compound  symmetry  theory  remark  enthalpy of mixing ΔH_mix from the R3 end members Na₂YAgI₆ and Na₂YAgBr₆ [meV atom⁻¹]
AgYNa₂I₂Br₄  P1  MACE-MPA-0 (machine-learned potential)  doubtful: the cell and its end members may not have kept one structure  -4.195